crystal & symmetry & case & method & remark & result \\
\hline
IrNiCuAl & F-43m & (110) surface, 8.2 Å film & HSE06 hybrid DFT & doubtful: it includes the strain energy of another functional's geometry & surface energy γ 2.09 J/m² \\
MnP-type platinum silicide & - & point defect Ag$_{Si}$, 1 of 16 replaced & MACE-MPA-0 (machine-learned potential) & - & substitution energy 1.26 eV \\
Ti$_4$GaC$_2$Se & P$\bar{6}$m2, #187 & (11$\bar{2}$0) facet, 6.3-Å-thick slab & HSE06 hybrid DFT & - & WF 3.58 eV \\
K2ZnO2 & Ibam & neutral Kr interstitial, 30-atom cell, from the pure elements & PET-OMAD-S (machine-learned potential) & - & formation energy 2.84 eV \\
Co2Ag & P-3m1 & (10-11) surface, 8.9 Å film & EAM (force field) & - & surface energy γ 1.28 J/m² \\
AuCu$_3$Sn$_4$ & P$\bar{3}$m1, #164 & neutral point defect Cu$_{Au}$, 48 atoms per supercell & r2SCAN meta-GGA & - & average displacement of first-nearest-neighbor atoms away from the defect site -0.088 Å; largest atomic shift in the host crystal 0.099 Å \\
La$_2$TaNbO$_8$ & P2, #3 & - & HSE06 hybrid DFT & - & computed max. energy gap near E$_F$ 4.982 eV; computed HOMO-LUMO energy gap ΔE$_{HL}$ 4.982 eV \\
Al$_3$PAsSb & C222$_1$, #20 & neutral point defect Va$_{Sb}$, 24-atom simulation cell, with respect to the elemental phases & r2SCAN meta-GGA & - & formation energy 3.69 eV \\
V$_2$WMoS$_8$ & P3m1, #156 & - & r2SCAN meta-GGA & - & DOS within ~0.4 eV of E$_F$ 0.154 states/eV per atom; spin polarisation near the Fermi level -52.34 %; maximum local spin moment 0.945 μ_B \\
Mn$_2$Co$_4$AlSn & C2/m, #12 & - & MACE-MPA-0 (machine-learned potential) & - & volume per atom 12.6 A^3/atom \\
Rb$_2$CdZn$_2$O$_4$ & C2/m, #12 & (110) facet, 13.1-Å-thick slab & N12-SX & - & ionization energy 4.53 eV \\
PbSnSTe & P21/m & - & r2SCAN meta-GGA & - & volume per atom 29.8 A^3/atom \\
GaAl$_6$P$_3$As$_4$ & C2/m, #12 & point defect Mg$_{Al}$ (next to 5 As and 1 P), 1 of 18 replaced & HSE06 hybrid DFT & - & DOS within ~0.4 eV of E$_F$ 0.301 states/eV per atom \\
Sc$_3$PtGa$_5$ & P$\bar{6}$2m, #189 & - & r2SCAN meta-GGA & - & computed bandgap energy 0.00 eV \\
Fe$_4$CoSi & - & (101)-oriented film, slab thickness of about 11 Å, indexed in the ordered cell, Fe atoms nearest the surface replaced with Ni & r2SCAN meta-GGA & - & computed bandgap energy 0.00 eV \\
TaW$_3$SSe$_7$ & Cm, #8 & neutral point defect Va$_{Se}$ (site 6 of 7), 24 atoms per supercell & r2SCAN+rVV10 & - & average displacement of first-nearest-neighbor atoms away from the defect site -0.055 Å \\
Rb$_2$AgTaS$_4$ & Fddd, #70 & (010) facet, 16.9-Å-thick slab & DFT (PBEsol) & - & surface energy γ 0.22 J/m² \\
rubidium hafnium chloride (Rb$_2$HfCl$_6$) & R$\bar{3}$, #148 & (10$\bar{1}$1) facet, 11.6-Å-thick slab & HSE06 hybrid DFT & - & CBM depth below vacuum 2.29 eV \\
PbClI & P3m1 & sheet, 2 layers & rev-vdW-DF2 & doubtful & CBM depth below vacuum 3.99 eV \\
strontium disulfide (SrS$_2$) & C2/c, #15 & (010) facet, 6.7-Å-thick slab & HSE06 hybrid DFT & - & ionization energy 4.52 eV \\
Sc$_4$CoSb & C2/c, #15 & neutral point defect Sc$_{Sb}$, 24 atoms per supercell & vdW-DF2 & - & computed HOMO-LUMO energy gap ΔE$_{HL}$ 0.000 eV \\
Ta$_2$Co$_6$B & Fm$\bar{3}$m, #225 & point defect C$_{B}$, 1 of 4 replaced & AM05 & doubtful: it includes the strain energy of another functional's geometry & substitution energy 0.48 eV \\
U$_2$PN$_2$ & P$\bar{3}$m1, #164 & (10$\bar{1}$1) facet, 5.8-Å-thick slab & PBEsol+SOC & doubtful: the average over energy may be far from the value at the Fermi level itself, and can even change the other way & DOS within ~0.2 eV of E$_F$ 1.863 states/eV per atom \\
W$_3$MoSeTe$_7$ & P3m1, #156 & point defect Bi$_{Te}$ (site 3 of 7), 1 of 21 replaced & rVV10 & doubtful & M$_{tot}$ per cell 0.290 μ_B; maximum local spin moment 0.054 μ_B \\